Calculated properties

At the r2SCAN meta-GGA level, Ag₂AlBS₄ (I-4, no. 82) shows an electron mass in the lightest direction of 0.27 mₑ, an electron mass in the heaviest direction of 0.28 mₑ, an electrons' distance to the next band at their edge of 0.15 eV, an electrons' least distance to the next band, among the states near their edge of 0.11 eV, a distance from the electrons' edge to the other spin's of 0.00 eV and a hole mass in the lightest direction of 0.92 mₑ.